Calculated properties

r²SCAN run on ordered Sc0.8In0.2N [Immm, No. 71], +3% (001) biaxial strain, out-of-plane dimension fixed finished: energy relative to the unstrained structure = 30.66 meV/atom, mean biaxial stress (tension positive) = 13.54 GPa
SevenNet-l3i5+D3(BJ) (machine-learned potential) run on AgCuCr2O4 [C2/m, No. 12], [100]–[010] shear strain: +2.25% finished: energy relative to the unstrained structure = 0.346 meV/atom, shearing stress = 0.422 GPa
PET-MAD-S 1.6 (machine-learned potential) run on BaPb3 [R-3m, No. 166], uniaxially strained by -1% along [0001] finished: energy relative to the unstrained structure = 0.466 meV/atom, uniaxial stress (tension positive) = -0.443 GPa
SevenNet-0+D3(BJ) (machine-learned potential) run on CoGa2O4 [Fd-3m], +2% uniaxial strain along [110] finished: energy relative to the unstrained structure = 1.883 meV/atom, uniaxial stress (tension positive) = 2.825 GPa
BKS (force field) run on silicon dioxide [P6222, No. 180], +4.5% axial strain along [1-100] at fixed cross-section finished: energy relative to the unstrained structure = 20.68 meV/atom, uniaxial stress (tension positive) = 10.63 GPa
PET-MAD-S 1.6 (machine-learned potential) run on ordered Zr0.5Ti0.5N [R-3m, No. 166], under biaxial strain of +1.6% in the (0001) plane finished: energy relative to the unstrained structure = 6.631 meV/atom, mean biaxial stress (tension positive) = 6.053 GPa
SevenNet-0 (machine-learned potential) run on InGaPSb [Pm, No. 6], under biaxial strain of -0.75% in the (001) plane finished: energy relative to the unstrained structure = 0.686 meV/atom, mean biaxial stress (tension positive) = -0.518 GPa
GGA-PBE run on wurtzite zinc telluride [P63mc, No. 186], under biaxial strain of +1.6% in the (0001) plane finished: energy relative to the unstrained structure = 4.092 meV/atom, mean biaxial stress (tension positive) = 1.431 GPa
PET-OMat-S (machine-learned potential) run on alpha-manganese(II) telluride [P63/mmc, No. 194], under biaxial strain of -2% in the (0001) plane (remark: doubtful: it relaxed to a cell whose proportions differ from the given one's by over 8%) finished: energy relative to the unstrained structure = 2.836 meV/atom, mean biaxial stress (tension positive) = -0.677 GPa
r²SCAN+D3(BJ) run on rock salt sodium bromide, under biaxial strain of +1.5% in the (111) plane finished: energy relative to the unstrained structure = 1.425 meV/atom, mean biaxial stress (tension positive) = 0.591 GPa
GGA-PBEsol run on ScInO3 [P63/mmc, No. 194], under biaxial strain of -1.5% in the (10-10) plane finished: energy relative to the unstrained structure = 4.341 meV/atom, mean biaxial stress (tension positive) = -3.460 GPa
GGA-PBE run on molybdenum ditelluride, free-standing 2D crystal, uniaxial strain of +1.2% parallel to the shortest primitive vector finished: energy relative to the unstrained structure = 1.369 meV/atom, uniaxial stress as force per unit width (positive for tension) = 0.939 N/m
SevenNet-l3i5 (machine-learned potential) run on CdMnTe2 [Cm, No. 8], +3% axial strain along [100] at fixed cross-section finished: energy relative to the unstrained structure = 5.169 meV/atom, uniaxial stress (tension positive) = 1.611 GPa
MACE-MPA-0 (machine-learned potential) run on GaAlO3 [Cm, No. 8], -2.4% (100) biaxial strain, out-of-plane dimension fixed finished: energy relative to the unstrained structure = 15.87 meV/atom, mean biaxial stress (tension positive) = -10.87 GPa
r²SCAN run on cubic potassium fluorosilicate, +3% axial strain along [111] at fixed cross-section finished: energy relative to the unstrained structure = 1.554 meV/atom, uniaxial stress (tension positive) = 1.114 GPa
CHGNet 0.3.0 (machine-learned potential) run on ordered Si0.5Ge0.5C7 [Imm2, No. 44], under biaxial strain of +0.75% in the (100) plane finished: energy relative to the unstrained structure = 1.822 meV/atom, mean biaxial stress (tension positive) = 5.558 GPa